DFT results

With rev-vdW-DF2, we obtain for SiH$_3$N(C(CH$_3$)(NCH(CH$_3$)$_2$))(CH(CH$_3$)$_2$) on the Co/Si-terminated CoSi$_2$(110) surface (remark: a lower, chelated state may have been missed; some starts fell apart, so it may be short-lived) a shortest bond from adsorbate C to surface Co of 2.05 Å, a shortest bond from adsorbate N to surface Si of 1.78 Å and a shortest bond from adsorbate N to surface Co of 2.10 Å.